First-principles data

According to r2SCAN, Na2ZnO2 (Pbcn, #60) (metal: Na) has a reduction potential vs. Na of 0.43 V, a Q_red (first step, Na uptake) of 47 mAh/g, an anodic limit vs. Na of 1.91 V and a theoretical Na capacity of the first oxidation plateau of 93 mAh/g.